crystal	space group	theory	remark	formation energy per atom [eV atom⁻¹]
ScTiCo<sub>4</sub>Ga<sub>6</sub>	Amm2, orthorhombic	vdW-DF-cx	-	-0.37
C15 ZrNi<sub>2</sub>	-	DFT-HSE06	doubtful: it includes the strain energy of another functional's geometry	-0.30
Ta<sub>3</sub>Mo<sub>3</sub>C<sub>4</sub>	P4mm, tetragonal	PET-OMat-S (machine-learned potential)	-	-0.32
Sn<sub>3</sub>Sb<sub>2</sub>As	I4/mmm, tetragonal	DFT-PBEsol	-	-0.03